DFT results

Al(C2H5)2* fragmentation step giving Al(C2H5)* + C2H5* on a CoAl(110) slab with an Al/Co mixed termination by RPBE//rev-vdW-DF2 (remark: this method puts whole depositions too far uphill) -> reaction energy for separately adsorbed reactants and products -0.45 eV
conversion of the ring species cyclo[CH(O)CH2CH2CHCHCH2CH2CH]* to cyclo[CCH(O)CH2CH2CHCHCH2CH2]* with release of H* onto Ir(111) by r2SCAN+rVV10//rev-vdW-DF2 (remark: not checked against measurements) -> reaction energy for separately adsorbed reactants and products -0.65 eV
surface reaction CH2CHCH2(ads) + O(ads) → CH2CHCH(ads) + OH(ads) on Rh(211) by r2SCAN+rVV10//rev-vdW-DF2 (remark: not checked against measurements; the slab's lower magnetic state isn't used) -> reaction energy for separately adsorbed reactants and products 0.03 eV
carbon-depositing step CCHC(C)CH(C)O* → CCHC(C)CHO* + C* on the (10-11) face of ruthenium by rev-vdW-DF2 (remark: not checked against measurements) -> reaction energy for separately adsorbed reactants and products -1.04 eV
CF4(a) → CF3(a) + F(a) on the Mo(110) facet by optB88-vdW//rev-vdW-DF2 (remark: not checked against measurements) -> reaction energy for separately adsorbed reactants and products -1.93 eV
bare W(110), reaction [C4H10O3Si]H* + MoCl5 → [C4H10O3Si]MoCl4* + HCl at a full inhibitor layer of butyltrihydroxysilane (bound by Si(nBu)(OH)3 → SiC4H11O3* + ½ H2; 5.4 per nm²), 1.48 nm² cell by r2SCAN+rVV10 (remark: not checked against measurements) -> reaction energy including product desorption, relative to the separated reactants 0.53 eV
Cu2O(100) with 5.6 bridging OH per nm² (a model of copper's native oxide), reaction [C2H5O]* + MoCl5 → Cl* + [C2H5O]MoCl4 at a full inhibitor layer of ethanol (bound by EtOH + OH* → C2H5O* + H2O; 5.6 per nm²), less one molecule per cell,, 1.43 nm² cell by HSE06-D3(BJ)//r2SCAN+rVV10 (remark: not checked against measurements; other bonds change too) -> reaction energy including product desorption, relative to the separated reactants -0.98 eV
the reaction Al(CH3)2(Cp)* → Al(CH3)(Cp)* + CH3* on Al-terminated θ-CuAl2(001) by optB88-vdW//rev-vdW-DF2 (remark: this method puts whole depositions too far uphill; a bond is so stretched that an adsorbate may be little more than its pieces) -> reaction energy for separately adsorbed reactants and products -0.36 eV
reaction TiI4* + SiCl3* → TiI3* + SiCl3I* on Si-terminated C49-TiSi2(021) (axes a < c < b) by RPBE//rev-vdW-DF2 (remark: this method puts whole depositions too far uphill; the surface itself rearranges) -> reaction energy for separately adsorbed reactants and products 0.35 eV
surface reaction Al(CH3CH(CH2)CH3)Br2(ads) → Al(CH3CH(CH2)CH3)Br(ads) + Br(ads) on aluminum-terminated Al3Ti(110) by optB88-vdW//rev-vdW-DF2 (remark: this method puts whole depositions too far uphill) -> reaction energy for separately adsorbed reactants and products 0.14 eV
a-Al2O3 with a surface OH coverage of 7.2 per nm², reaction AlMe2(OiPr) → AlC5H13O(H)* (in which the surface's O-H bond parts, with what it took from the surface in brackets; AlMe2(OiPr) = isopropoxodimethylaluminium), 1.11 nm² supercell by rev-vdW-DF2//r2SCAN+rVV10 (remark: not checked against measurements; one patch of a glass that a learned potential made; the slab has a lower form) -> energy change of reaction from isolated reactants to adsorbed products -2.24 eV
reaction SiCH3* → CH3* + Si* on Si-terminated tetragonal MoSi2(112) by optB88-vdW//rev-vdW-DF2 (remark: not checked against measurements; the surface itself rearranges) -> reaction energy for separately adsorbed reactants and products -0.42 eV
the reaction Ni(PF3)2* → Ni(PF3)* + PF3* on Ni/Si-terminated NiSi(111) by RPBE//rev-vdW-DF2 (remark: this method puts whole depositions too far uphill) -> reaction energy for separately adsorbed reactants and products -0.53 eV
hydrogen-passivated (2×1) reconstruction of the silicon (001) surface, outside the reaction site, reaction SnCl4(g) → SnCl3* + Cl* (dissociative adsorption; SnCl3 goes to the Ge atom and Cl to the Si atom) at the two atoms of one dimer (bare Si and bare Ge), 2.36 nm² surface cell by ωB97M-V//r2SCAN+rVV10 (remark: not checked against measurements) -> reaction energy ΔE, separated reactants → product -3.36 eV
the reaction Co(CH2CHCH2)(CO)* → Co(CO)* + CH2CHCH2* on Co/Si-terminated CoSi(100) precovered with 12.8 Si per nm², 1.17 nm² cell by RPBE//rev-vdW-DF2 (remark: this method puts whole depositions too far uphill; the surface itself rearranges) -> reaction energy for separately adsorbed reactants and products -0.44 eV
low-k organosilicate glass (SiCOH) with a 2:3 CH3:Si ratio (Si27C18O45H54 supercell), reaction Si-CH3 + H2 → Si-H + CH4 of one molecule with one Si-CH3 bond, attack at the Si of one SiO3C1 unit, 1.83 Å bond taken as typical, leaving C attached to 3 H and 1 Si at 109°, 110° and 113° to this bond by r2SCAN+rVV10 (remark: this method missed its lab check on reaction energies; the glass is a bond-switching model) -> energy change on reaction (starting from the free gas and the empty glass, by-product lost to the gas phase, negative if energetically favoured) -0.02 eV
AlHF2(a) → AlHF(a) + F(a) on the Al-terminated (110) face of Al3Ta by optB88-vdW//rev-vdW-DF2 (remark: this method puts whole depositions too far uphill) -> reaction energy for separately adsorbed reactants and products 0.76 eV
*CH3CCH → *CH3CC + *H on the Al/Ir-terminated IrAl(110) facet by RPBE//rev-vdW-DF2 (remark: not checked against measurements) -> reaction energy for separately adsorbed reactants and products 0.53 eV
surface reaction Mo(NH)I3(ads) → Mo(NH)I2(ads) + I(ads) on the Mo/N-terminated (001) plane of β-Mo2N by r2SCAN+rVV10//rev-vdW-DF2 (remark: this method puts whole depositions too far uphill; the program warned about an electronic state) -> reaction energy for separately adsorbed reactants and products -0.71 eV
a-SiO2 with a surface OH coverage of 4.1 per nm², reaction O-H* + Ru(C6H6)(chd) → O-Ru(C6H6)(chd·H)* (Ru(C6H6)(chd) = (benzene)(1,3-cyclohexadiene)ruthenium) at a full inhibitor layer of (dimethylamino)trimethylsilane (bound by SiMe3(NMe2) + H* → SiC3H9* + C2H7N; 2.8 per nm²), less one molecule per cell,, 1.45 nm² supercell by rev-vdW-DF2//r2SCAN+rVV10 (remark: not checked against measurements; one patch of a glass that a learned potential made; the slab has a lower form) -> energy change of reaction from isolated reactants to adsorbed products 0.18 eV
NH2/NH-terminated β-Si3N4(0001) (6.0 and 6.0 nm⁻², respectively), reaction N-SiH2(NEt2)* + NH2 → N-SiH(NEt2)* + NH3 (hydrogen abstraction by a radical; following N-H* + SiH2(NEt2)2 → N-SiH2(NEt2)* + HNEt2; the grafted Si is bonded to one NH of the surface), 1.50 nm² supercell by HSE06-D3(BJ)//r2SCAN+rVV10 with a CCSD(T) cluster correction (remark: not checked against measurements) -> energy of reaction ΔEr (reactants and products both separated) -0.75 eV, ΔE_rxn from separated reactants to products still adsorbed on the surface -1.05 eV, E_des of the gas-phase product 0.29 eV
Ta(NH3)I4(ads) → Ta(NH2)I4(ads) + H(ads) on ε-TaN(10-11) (N termination) by r2SCAN+rVV10//rev-vdW-DF2 (remark: this method puts whole depositions too far uphill) -> reaction energy for separately adsorbed reactants and products -1.32 eV
the reaction CH2N* → CH2* + N* on Al/Ni-terminated NiAl(110) by rev-vdW-DF2 (remark: not checked against measurements) -> reaction energy for separately adsorbed reactants and products 0.69 eV
Si(111) with one H bonded to every outermost Si atom, etch step (*Si)2SiCl2 → the surface without it + SiCl2(g) (SiCl2 leaving; once the site has reacted with 1 HCl), 1.15 nm² surface cell by r2SCAN+rVV10 (remark: not checked against measurements) -> energy of reaction to the adsorbed products, desorption energy not included 2.68 eV